DFT results

With DFT (LDA), we obtain for orthorhombic PtH2Br2 (space group Cmmm) an enthalpy of formation of -0.20 eV atom⁻¹. With DFT-PBEsol, we obtain for cubic RuAl3 (space group Pm-3n) a K0 of 152 GPa. Calculations on rhombohedral Sr2AsCl (space group R-3m) with DFT (LDA) (remark: doubtful) yield a static k value of 14.4. Calculations on VMo (space group Pm-3m) with PET-OMAD-S (machine-learned potential) yield a K0 of 215 GPa. Calculations on orthorhombic Hg2Cd2SeTe3 (space group Fmm2) with DFT (LDA) (remark: doubtful: it includes the strain energy of another functional's geometry) yield an enthalpy of formation of -0.25 eV atom⁻¹. Calculations on Mg4IrRhGe2 (space group P-6m2) with DFT-r2SCAN yield a volume of 17.3 Å3/atom. Calculations on monoclinic MgCdHg2Te4 (space group Pm) with DFT-HSE06 yield a minimum optical phonon frequency ω_min at the Γ point (imaginary modes negative) of 21.28 cm⁻¹. Calculations on Na2InGaTe4 (space group I-42m) with DFT-r2SCAN yield an enthalpy of formation of -0.69 eV atom⁻¹. With DFT-r2SCAN, we obtain for hexagonal chromium diarsenide (space group P6_3/mmc) a minimum optical phonon frequency ω_min at the Γ point (imaginary modes negative) of 70.57 cm⁻¹. Calculations on La2TlO4F (space group C2/m) with DFT-r2SCAN yield a minimum optical phonon frequency ω_min at the Γ point (imaginary modes negative) of 56.35 cm⁻¹, a relative permittivity εr (electronic contribution, averaged over directions) of 4.968 and a long-wavelength refractive index n∞ averaged over polarisation directions of 2.229. With DFT-HSE06, we obtain for orthorhombic Al2PAsO8 (space group Cmmm) (on the lattice of Al2PSbO8) a calculated band gap of 2.83 eV. Calculations on monoclinic magnesium metavanadate (space group C2/m) (-3.6% uniaxial strain along [100]) with DFT-PBEsol (remark: doubtful: a label or description may not fit the structure that was computed) yield a strain-induced change in total energy of 1.530 meV atom⁻¹ and a σ_uniaxial (tensile > 0) of -1.086 GPa.